We ran HSE06 on a Sr vacancy in SrCuScSe2S (Cmcm, #63) (remark: further charges may be stable) and found that its transition level above valence band (-1/-2) is 0.09 eV and its transition level below conduction band (-1/-2) is 1.52 eV.
When a Te vacancy in Na14Mg2Te9 (P-3, #147) (1a (0, 0, 0)) is calculated with HSE06 (remark: further charges may be stable), the transition level above valence band (+2/+1) is 1.70 eV, the transition level below conduction band (+2/+1) is 1.33 eV, the transition level above valence band (+1/0) is 2.24 eV and the transition level below conduction band (+1/0) is 0.79 eV.
We ran HSE06 on a Bi self-interstitial in LaBiO4 (C2/c, #15) and found that its transition level above valence band (+3/+1) is 1.88 eV and its transition level below conduction band (+3/+1) is 0.57 eV.
When interstitial H in Ca2ThSi8O20 (I422) is calculated with HSE06, the transition level above valence band (+1/-1) is 4.64 eV and the transition level below conduction band (+1/-1) is 2.15 eV.
We ran r2SCAN with HSE06 band edges on a S-on-Hg antisite defect in HgZnS2 (P-4m2, #115) and found that its transition level above valence band (+2/+1) is 0.03 eV, its transition level below conduction band (+2/+1) is 1.50 eV, its transition level above valence band (+1/0) is 0.47 eV, its transition level below conduction band (+1/0) is 1.06 eV, its transition level above valence band (0/-2) is 1.43 eV and its transition level below conduction band (0/-2) is 0.10 eV.
When Ge replacing P in BaSi2P2 (P42mc, #105) is calculated with HSE06, the transition level above valence band (0/-1) is 0.59 eV and the transition level below conduction band (0/-1) is 0.75 eV.
When Be replacing Al in AlN (P42/mnm, #136) is calculated with HSE06 (remark: further charges may be stable), the transition level above valence band (0/-1) is 1.19 eV and the transition level below conduction band (0/-1) is 4.01 eV.
When a Cd vacancy in CdGa4As4S (R3m, #160) is calculated with DD-RSH-CAM (remark: further charges may be stable), the transition level above valence band (-1/-2) is 0.64 eV and the transition level below conduction band (-1/-2) is 0.79 eV.